We ran PBEsol on rhombohedral barium titanate (biaxially strained by +0.8% in the (0001) plane) and found that its E_strained − E_unstrained is 1.638 meV/atom and its average in-plane normal stress (+ tensile, − compressive) is 2.524 GPa.
We ran MS1 on In2AlNAs2 in I-4m2 (biaxially strained by +0.5% in the (001) plane) and found that its E_strained − E_unstrained is 0.316 meV/atom and its average in-plane normal stress (+ tensile, − compressive) is 0.553 GPa.
We ran r2SCAN on GaAl2P2As in I-4m2 (+3% uniaxial strain along [110]) and found that its E_strained − E_unstrained is 5.608 meV/atom and its uniaxial stress (tension positive) is 2.941 GPa.
We ran r2SCAN on CsLaTe2 in R3m (+2.4% uniaxial strain parallel to [11-20]) and found that its E_strained − E_unstrained is 2.577 meV/atom and its uniaxial stress (tension positive) is 0.778 GPa.